First-principles data

A Ga atom (bonded to 4 O; 3.52 Å from the defect) at an O vacancy holding one H (charge +1; as H on metal; the missing O was bonded to 3 In and 1 Zn; nearest metals Zn at 1.9 Å, In at 2.0 Å, In at 2.4 Å, In at 2.4 Å and Ga at 3.5 Å) in InGaZnO4 with an amorphous structure was studied in DFT (r2SCAN) (remark: such values missed their lab check; a learned potential made the glass), where its quadrupole coupling C_Q of ⁷¹Ga equals -9.8 MHz and its field-gradient asymmetry η equals 0.73.